Calculated properties

formula, space group, system, method, shortest interatomic distance involving Ag [Å]
LiAgF₂ (lithium silver fluoride), #8, -, DFT (PBEsol), 2.326
MgAg₂ intermetallic, #12, -, DFT (PBE), 2.877
AgAl₃ intermetallic, #12, initial structure: P1̄, DFT (PBE), 2.856